## non-crystalline InGaZnO4 formed by cooling at 270 kelvin per picosecond, Ga atom (neighbours O at 1.82, 1.83 and 1.86 Å; nearest metal Zn at 3.18 Å; 1.84 Å from the defect) at an O vacancy (charge +1; the missing O was bonded to 2 Ga and 1 Zn; nearest metals Ga at 1.8 Å, Ga at 2.0 Å, Zn at 2.5 Å, Zn at 3.1 Å and In at 3.3 Å)
r2SCAN results
remark: a learned potential made the glass; this form is never the stable one in HSE06
local s spin magnetization inside the PAW sphere: 0.043 electrons
α minus β p-electron population in the atom's PAW sphere: 0.061 electrons
n_d↑ − n_d↓ in the atom's PAW sphere: 0.007 electrons

## wurtzite gallium nitride, nickel on the gallium site (NiGa), net spin 3 μB at charge 0 and 2 μB at charge -1
r2SCAN results
remark: such energies were too low in their lab check
vertical emission energy for radiative electron capture at charge state 0: 0.40 eV
vertical excitation energy from the defect level to the CBM, initial charge state -1: 1.31 eV
vertical transition energy for radiative hole capture, initial charge state -1: 1.06 eV
optical ionization energy (vertical) for hole detrapping from charge 0: 1.97 eV